Simulation summary

Task: estimate the HSE06 + SOC result for holes in YAuPb [F-43m].
Answer: highest power factor over relaxation time (300 K) 2.1 ×10¹⁰ W/(m K² s), highest power factor over relaxation time (600 K) 7.4 ×10¹⁰ W/(m K² s) and highest power factor over relaxation time (900 K) 15 ×10¹⁰ W/(m K² s)